crystal	space group	case	method	remark	formation energy [eV atom⁻¹]
Ba3HfZrSnO9	No. 38	-	MACE-MPA-0 (machine-learned potential)	-	-3.08
Zr2SiGe	Pmn21	-	DFT-LDA	-	-0.95
ordered W0.25Mo0.75Te2	No. 187	-	PET-OMat-S (machine-learned potential)	doubtful: it includes the strain energy of another functional's geometry	-0.22
PbCr2SiO6	No. 99	-	rev-vdW-DF2	-	-1.62
VSnSe4	No. 164	-	r2SCAN+rVV10	doubtful: it includes the strain energy of another functional's geometry	-0.58
Mg2CdWTe6	No. 87	-	DFT (PBEsol)	-	0.06
Ba2BiTaO6	No. 123	-	SevenNet-0 (machine-learned potential)	-	-2.44
Mn3PtCu2Sb3	No. 156	-	r2SCAN meta-GGA	doubtful: it includes the strain energy of another functional's geometry	-0.28
KAsO2	No. 166	-	SevenNet-0 (machine-learned potential)	-	-1.05
ZrSSe	-	sheet	DFT-LDA	-	-1.48
Mn2CoPdSb2	R3m	-	DFT (PBE)	-	-0.15
V4MoCAs4	No. 156	-	DFT (PBE)	-	-0.30
Hf2Nb2CrN5	R3m	-	SevenNet-0 (machine-learned potential)	-	-1.17
Y5GaN6	P-6m2	-	PET-OMAD-S (machine-learned potential)	-	-1.45
SrBaTi2O6	P4/mmm	-	DFT-LDA	doubtful: it includes the strain energy of another functional's geometry	-3.66
TiNbRu4NiAl3	No. 38	-	PET-OMat-S (machine-learned potential)	-	-0.60